Ni5PdFeMn in Amm2, #38; DFT (LDA); net spin moment 1.17 μB/atom
Cr7LaO12 in Im-3, #204; DFT-PBEsol; net spin moment 1.05 μB/atom
VTiZrS6 in Cm, #8; rVV10; net spin moment 0.11 μB/atom
Sn4ZnFe2 in R-3m, #166; LAK (remark: not the ground state); net spin moment 0.64 μB/atom
In4Al8Fe9 in P1, #1, +2.25% biaxial strain parallel to (100); hybrid DFT (HSE06); net spin moment 0.99 μB/atom
Ni3FeCr2 in P4/mmm, #123; DFT-PBEsol; net spin moment 0.58 μB/atom
IrCoIn2 in P4/mmm; WC; net spin moment 0.14 μB/atom
MnInBa2O5 in Ima2, #46; PBE+U; net spin moment 0.45 μB/atom
IrLaSbO6 in P312, #149, (0001) biaxial strain, ε_∥ = -4.5%, ε_⊥ = 0; LDA (VWN); net spin moment 0.10 μB/atom
Ru11Si5 in Pm-3m, #221; hybrid DFT (HSE06); net spin moment 0.35 μB/atom
SnCoF6 in R-3, #148; AM05; net spin moment 0.38 μB/atom
VCa2O4 in I4/mmm, #139; DFT (LDA); net spin moment 0.12 μB/atom
InRhU in P-62m, #189, +1.5% biaxial strain parallel to (0001); hybrid DFT (HSE06); net spin moment 0.79 μB/atom
MnVBaP2 in I-4m2, #119, (001) biaxial strain, ε_∥ = -2.25%, ε_⊥ = 0; DFT-PBEsol; net spin moment 0.18 μB/atom
Cu5AgNi2 in C2/m, #12, (010) biaxial strain, ε_∥ = +2%, ε_⊥ = 0; DFT (r2SCAN); net spin moment 0.10 μB/atom
Co6Ag in C2/m; DFT (r2SCAN); net spin moment 1.58 μB/atom